Simulation summary

Task: estimate the PBEsol on HSE06 geometries result for Nb on Hf's site next to interstitial O in monoclinic HfO2 in P21/c (charge 0, spin 1/2, about C1 symmetry, nucleus: O with 3 Hf at 2.04 to 2.16 Å, 2.55 Å from the atom with the most spin) (remark: this charge is never the stable one).
Answer: isotropic ¹⁷O hyperfine coupling a -5.95 MHz, axial ¹⁷O hyperfine coupling b (A∥ = a + 2b) -6.69 MHz, quadrupole coupling eQVzz/h of ¹⁷O 0.59 MHz and net spin on the atom (in its Voronoi cell) 0.041 electrons

Q: What does DD-r2SCAN give for Al on the Si site neighboring B on the Si site in quartz (SiO2) in P3_221 (in its lowest form at each charge) (remark: the pair may not be bound; not checked against measurements)?
A: The relaxation volume (charge -2, Fermi level at the valence band top) is -5.1 Å³, the relaxation volume (charge -2, Fermi level at the conduction band bottom) is -46.5 Å³, the slope of the formation energy with tensile biaxial strain in the (001) plane (charge -2, Fermi level at the valence band top) is 4 meV/%, the slope of the formation energy with tensile strain under uniaxial stress along [100] (charge -2, Fermi level at the valence band top, minimum over orientations) is -23 meV/% and the slope of the formation energy with tensile strain under uniaxial stress along [100] (charge -2, Fermi level at the valence band top, maximum over orientations) is 27 meV/%.